First-principles data

We ran transition-state theory on r²SCAN+rVV10 on the reaction O-H* + HfCl4 → O-HfCl3* + HCl at a full inhibitor layer of aniline (bound by aniline + NH2* → C6H6N* + NH3; 3.8 per nm²) on aminated monoclinic HfO2(001), with 3.8 bridging NH2 and 3.8 bridging OH per nm² (1.06 nm² cell, gas at 10 Pa) (remark: not checked against measurements; from a constrained structure, not a true saddle; the slab has a lower form; the true top may be higher; with estimated vibrations) and found that its log10 of the net turnover frequency in s⁻¹ at 150 °C, neglecting competing reactions is -17.4, its log10 of the net turnover frequency in s⁻¹ at 250 °C, neglecting competing reactions is -14.2 and its log10 of the net turnover frequency in s⁻¹ at 350 °C, neglecting competing reactions is -12.0.
When the reaction Ru(cymene)(chd) → Ru(cymene)* + chd* (Ru(cymene)(chd) = (1,3-cyclohexadiene)(p-cymene)ruthenium) at a full inhibitor layer of butanethiol (bound by BuSH → C4H9S* + ½ H2; 5.6 per nm²) on bare TiN(100) (1.78 nm² cell, gas at 10 Pa) is calculated with transition-state theory on rev-vdW-DF2//r²SCAN+rVV10 (remark: not checked against measurements; a structure isn't fully relaxed; a surface atom is drawn up, over an unknown barrier; from a constrained structure, not a true saddle; its electronic state is in doubt; the inhibitors move aside, over an unknown barrier; the reference layer relaxed to a lower form; the top may be a constrained point on the way into the layer; with estimated vibrations), the base-10 logarithm of the unimolecular rate constant from the adsorbed state in s⁻¹ at 250 °C is -74.2.
We ran optB88-vdW//r²SCAN+rVV10 on tricarbonyl(trimethylenemethane)ruthenium adsorbed on a full inhibitor layer of phenylphosphonic acid (bound by PhPO3H2 → PC6H6O3* + ½ H2; 1.9 per nm²), less one molecule per cell, on clean (0001) facet of Ru (1.57 nm² of surface per supercell) (remark: not checked against measurements) and found that its adsorption energy of the intact molecule, negative when bound is -3.21 eV.
We ran r²SCAN+rVV10 on bis(ethylcyclopentadienyl)manganese adsorbed on a-SiO2 with a surface OH coverage of 4.1 per nm² (1.45 nm² of surface per supercell) (remark: includes a change of spin, on which the methods differ by about 1 eV; one patch of a glass that a learned potential made; the slab has a lower form) and found that its shortest adsorbate–surface C–H distance (C of the adsorbate, H of the surface) is 2.16 Å and its Bader net charge of the adsorbate is 0.06 e.
We ran transition-state theory on r²SCAN+rVV10 on Si2Cl6 adsorbed on a full inhibitor layer of aniline (bound by aniline → C6H6N* + ½ H2; 2.7 per nm²), less one molecule per cell, on clean (110) facet of W (1.48 nm² of surface per supercell) (remark: not checked against measurements; with estimated vibrations) and found that its molecular desorption activation energy from the local Arrhenius slope at 400 °C is 0.66 eV, its log10 of the frequency factor for molecular desorption in s⁻¹ at 400 °C is 16.9, its log10(k_des/s⁻¹) for molecular desorption at 250 °C is 10.5, its log10(k_des/s⁻¹) for molecular desorption at 400 °C is 11.9 and its log10(k_des/s⁻¹) for molecular desorption at 550 °C is 12.8.
When the reaction Al(iBu)3 → Al(iBu)2* + iBu* (Al(iBu)3 = triisobutylaluminium) on bare Cu(111) (1.48 nm² cell) is calculated with r²SCAN+rVV10 (remark: this method missed its lab check on barriers), the Ea from the adsorbed state is 0.18 eV and the transition-state energy relative to the separated reactants is -1.66 eV.